1. NiCp(NO) adsorbed on Ni(111): detailed balance with unit sticking on optB88-vdW//rev-vdW-DF2 (remark: the same calculation in rev-vdW-DF2 missed its lab check on binding energies) common logarithm of the desorption rate coefficient k$_{des}$ in s⁻¹ at 200 °C -6.1, common logarithm of the desorption rate coefficient k$_{des}$ in s⁻¹ at 300 °C -2.0, common logarithm of the desorption rate coefficient k$_{des}$ in s⁻¹ at 400 °C 0.8
2. AlH(CH3)Br adsorbed on Al-terminated Al3Ti(110): detailed balance with unit sticking on RPBE//rev-vdW-DF2 (remark: the same calculation in rev-vdW-DF2 missed its lab check on binding energies) common logarithm of the desorption rate coefficient k$_{des}$ in s⁻¹ at 200 °C 5.7, common logarithm of the desorption rate coefficient k$_{des}$ in s⁻¹ at 300 °C 7.7, common logarithm of the desorption rate coefficient k$_{des}$ in s⁻¹ at 400 °C 9.1
3. Ir(hfac)(CO)2 adsorbed on Ir(211), hfac: hexafluoroacetylacetonate: detailed balance with unit sticking on RPBE//rev-vdW-DF2 (remark: the same calculation in rev-vdW-DF2 missed its lab check on binding energies; some starts fell apart, so it may be short-lived) common logarithm of the desorption rate coefficient k$_{des}$ in s⁻¹ at 200 °C 0.7, common logarithm of the desorption rate coefficient k$_{des}$ in s⁻¹ at 300 °C 3.8, common logarithm of the desorption rate coefficient k$_{des}$ in s⁻¹ at 400 °C 5.9
4. Al(C2H5)2(acac) adsorbed on Al-terminated θ-CuAl2(001), acac: acetylacetonate: detailed balance with unit sticking on r²SCAN+rVV10//rev-vdW-DF2 (remark: the same calculation in rev-vdW-DF2 missed its lab check on binding energies) common logarithm of the desorption rate coefficient k$_{des}$ in s⁻¹ at 200 °C -1.0, common logarithm of the desorption rate coefficient k$_{des}$ in s⁻¹ at 300 °C 2.7, common logarithm of the desorption rate coefficient k$_{des}$ in s⁻¹ at 400 °C 5.3
5. adsorbed CH$_3$NCH$_2$ on Al-terminated RuAl(100): detailed balance with unit sticking on RPBE//rev-vdW-DF2 (remark: the same calculation in rev-vdW-DF2 missed its lab check on binding energies) common logarithm of the desorption rate coefficient k$_{des}$ in s⁻¹ at 200 °C 8.7, common logarithm of the desorption rate coefficient k$_{des}$ in s⁻¹ at 300 °C 10.2, common logarithm of the desorption rate coefficient k$_{des}$ in s⁻¹ at 400 °C 11.3
6. Si$_2$H$_6$ adsorbed on the W(110) surface: detailed balance with unit sticking on optB88-vdW//rev-vdW-DF2 (remark: the same calculation in rev-vdW-DF2 missed its lab check on binding energies; an adsorbate has partly split) common logarithm of the desorption rate coefficient k$_{des}$ in s⁻¹ at 200 °C -28.3, common logarithm of the desorption rate coefficient k$_{des}$ in s⁻¹ at 300 °C -20.2, common logarithm of the desorption rate coefficient k$_{des}$ in s⁻¹ at 400 °C -14.6
7. Hacac adsorbed on Sc/Si-terminated ScSi(010) (axes c < a < b), Hacac: acetylacetone (enol): detailed balance with unit sticking on optB88-vdW//rev-vdW-DF2 (remark: the same calculation in rev-vdW-DF2 missed its lab check on binding energies; the program warned about an electronic state) common logarithm of the desorption rate coefficient k$_{des}$ in s⁻¹ at 200 °C -12.2, common logarithm of the desorption rate coefficient k$_{des}$ in s⁻¹ at 300 °C -6.8, common logarithm of the desorption rate coefficient k$_{des}$ in s⁻¹ at 400 °C -3.1
8. CH3NCH2 adsorbed on Si-terminated MnP-type RhSi(011) (axes b < a < c): detailed balance with unit sticking on optB88-vdW//rev-vdW-DF2 (remark: the same calculation in rev-vdW-DF2 missed its lab check on binding energies) common logarithm of the desorption rate coefficient k$_{des}$ in s⁻¹ at 200 °C 1.7, common logarithm of the desorption rate coefficient k$_{des}$ in s⁻¹ at 300 °C 4.2, common logarithm of the desorption rate coefficient k$_{des}$ in s⁻¹ at 400 °C 6.0
9. C(CHCH$_2$)CHCHCHCHCH ring adsorbed on Mo(111): detailed balance with unit sticking on optB88-vdW//rev-vdW-DF2 (remark: the same calculation in rev-vdW-DF2 missed its lab check on binding energies) common logarithm of the desorption rate coefficient k$_{des}$ in s⁻¹ at 200 °C -13.2, common logarithm of the desorption rate coefficient k$_{des}$ in s⁻¹ at 300 °C -7.6, common logarithm of the desorption rate coefficient k$_{des}$ in s⁻¹ at 400 °C -3.7
10. F atom adsorbed on the Co(0001) surface: detailed balance with unit sticking on RPBE//rev-vdW-DF2 (remark: the same calculation in rev-vdW-DF2 missed its lab check on binding energies) common logarithm of the desorption rate coefficient k$_{des}$ in s⁻¹ at 200 °C -26.1, common logarithm of the desorption rate coefficient k$_{des}$ in s⁻¹ at 300 °C -19.0, common logarithm of the desorption rate coefficient k$_{des}$ in s⁻¹ at 400 °C -14.0
11. Mo(N(CH3)2)4 adsorbed on Si-terminated tetragonal MoSi2(112): detailed balance with unit sticking on rev-vdW-DF2 (remark: this method missed its lab check on binding energies; some starts fell apart, so it may be short-lived) common logarithm of the desorption rate coefficient k$_{des}$ in s⁻¹ at 200 °C 2.6, common logarithm of the desorption rate coefficient k$_{des}$ in s⁻¹ at 300 °C 5.5, common logarithm of the desorption rate coefficient k$_{des}$ in s⁻¹ at 400 °C 7.5
12. AlI$_3$ adsorbed on the Al/Sc-terminated Al$_3$Sc(111) surface: detailed balance with unit sticking on optB88-vdW//rev-vdW-DF2 (remark: the same calculation in rev-vdW-DF2 missed its lab check on binding energies) common logarithm of the desorption rate coefficient k$_{des}$ in s⁻¹ at 200 °C -9.6, common logarithm of the desorption rate coefficient k$_{des}$ in s⁻¹ at 300 °C -5.0, common logarithm of the desorption rate coefficient k$_{des}$ in s⁻¹ at 400 °C -1.9
13. Al(CH3)2I adsorbed on Cu(111): detailed balance with unit sticking on r²SCAN+rVV10//rev-vdW-DF2 (remark: the same calculation in rev-vdW-DF2 missed its lab check on binding energies) common logarithm of the desorption rate coefficient k$_{des}$ in s⁻¹ at 200 °C -4.1, common logarithm of the desorption rate coefficient k$_{des}$ in s⁻¹ at 300 °C -0.5, common logarithm of the desorption rate coefficient k$_{des}$ in s⁻¹ at 400 °C 2.0
14. adsorbed N$_2$ on Si-terminated Mo$_5$Si$_3$(110): detailed balance with unit sticking on rev-vdW-DF2 (remark: this method missed its lab check on binding energies) common logarithm of the desorption rate coefficient k$_{des}$ in s⁻¹ at 200 °C 10.9, common logarithm of the desorption rate coefficient k$_{des}$ in s⁻¹ at 300 °C 11.7, common logarithm of the desorption rate coefficient k$_{des}$ in s⁻¹ at 400 °C 12.2
15. SiCl$_3$F on Si-terminated C54-TiSi$_2$(111): detailed balance with unit sticking on rev-vdW-DF2 (remark: this method missed its lab check on binding energies) common logarithm of the desorption rate coefficient k$_{des}$ in s⁻¹ at 200 °C 12.8, common logarithm of the desorption rate coefficient k$_{des}$ in s⁻¹ at 300 °C 13.2, common logarithm of the desorption rate coefficient k$_{des}$ in s⁻¹ at 400 °C 13.6
16. cyclo[C(CH2CH3)CH2CH2CH2CH] adsorbed on Si-terminated IrSi(011) (axes b < a < c): detailed balance with unit sticking on rev-vdW-DF2 (remark: this method missed its lab check on binding energies) common logarithm of the desorption rate coefficient k$_{des}$ in s⁻¹ at 200 °C 6.0, common logarithm of the desorption rate coefficient k$_{des}$ in s⁻¹ at 300 °C 8.1, common logarithm of the desorption rate coefficient k$_{des}$ in s⁻¹ at 400 °C 9.6